Simulation summary

Q: What does r2SCAN give for Cuᵢ (q = 0) in orthorhombic CuAu₅Ca₆ (#65) (36-site supercell, all Δμ = 0 relative to the elemental phases)?
A: The formation energy is 1.05 eV.

Q: What does PET-OMAD-S (machine-learned potential) give for a neutral Cu vacancy in YCuSi (P63/mmc) (24-atom cell, from the pure elements)?
A: The formation energy is 1.22 eV.